Q: What does r²SCAN+rVV10 give for the Ni9As8 (310) surface (Fm-3m, #225) (spin-restricted)?
A: The surface energy is 1.25 J/m2.

Q: What does DFT-r2SCAN give for the (211) facet of Cs2TiI6 (cesium titanium iodide) (Fm-3m, #225)?
A: The surface energy is 0.13 J/m2.